- Ba2Cu4Zn3Ga (space group P-4m2, #115): r2SCAN N(E) within ~0.2 eV of EF 0.444 states/eV per atom
- CaRuC (space group P4/nmm), at 1.5 GPa: PBEsol N(E) within ~0.2 eV of EF 0.467 states/eV per atom
- cubic perovskite BaNbO3 (space group Pm-3m, #221), biaxially strained by +0.5% in the (111) plane: PBEsol N(E) within ~0.2 eV of EF 0.248 states/eV per atom, strain energy per atom 0.575 meV/atom, average in-plane stress (tensile positive) 1.501 GPa
- Sn3Te4 (space group R-3m), +1.5% biaxial strain in the (0001) plane: r2SCAN+rVV10 N(E) within ~0.2 eV of EF 0.214 states/eV per atom, strain energy per atom 3.709 meV/atom, average in-plane stress (tensile positive) 1.188 GPa
- LuB2C2 (space group P4/mbm, #127), +1.5% shear deformation between [110] and [001]: PBEsol N(E) within ~0.2 eV of EF 0.149 states/eV per atom, strain energy per atom 0.492 meV/atom, shear stress 1.246 GPa
- FePd2PtNi4 (space group Pmmm, #47): v2-sregTM N(E) within ~0.2 eV of EF 1.041 states/eV per atom, spin polarization P close to the Fermi level -66.47 %, largest local spin magnetic moment μ_spin 3.076 μB
- Fe2PdMn6 (space group C2/m), +1.6% biaxial strain in the (001) plane: r2SCAN (remark: not the ground state; doubtful) N(E) within ~0.2 eV of EF 0.769 states/eV per atom, spin polarization P close to the Fermi level -10.45 %, largest local spin magnetic moment μ_spin 3.262 μB
- Mg2Sc6O (space group Fm-3m), -3% biaxial strain in the (110) plane: SCAN+rVV10 N(E) within ~0.2 eV of EF 0.941 states/eV per atom, strain energy per atom 19.23 meV/atom, average in-plane stress (tensile positive) -4.812 GPa
- Co2PdCu2 (space group C2/m, #12): PBEsol N(E) within ~0.2 eV of EF 0.797 states/eV per atom, spin polarization P close to the Fermi level -61.46 %, largest local spin magnetic moment μ_spin 1.638 μB
- MoPt2 (space group Immm, #71), biaxially strained by -1% in the (010) plane: HSE06 N(E) within ~0.2 eV of EF 0.479 states/eV per atom, average Fermi velocity 6.653 10⁵ m/s, strain energy per atom 4.087 meV/atom, average in-plane stress (tensile positive) -4.664 GPa
- MnNi3Co2 (space group Amm2, #38): PBEsol N(E) within ~0.2 eV of EF 1.288 states/eV per atom, spin polarization P close to the Fermi level -11.93 %, largest local spin magnetic moment μ_spin 1.950 μB
- MnFe5Pd2 (space group Pmmm, #47): r2SCAN-L N(E) within ~0.2 eV of EF 0.708 states/eV per atom, spin polarization P close to the Fermi level -61.79 %, largest local spin magnetic moment μ_spin 3.711 μB